Simulation summary

NiAl (110) surface, bare before adsorption, with 26.0 × 10¹⁴ O atoms/cm² adsorbed, 0.92 nm² surface cell by r2SCAN+rVV10 (remark: a rebuilt layer, which a real surface needn't reach) -> mean atoms-in-molecules (AIM) Bader charge after the modification for surface Ni having 1 added O in its coordination shell -0.02 e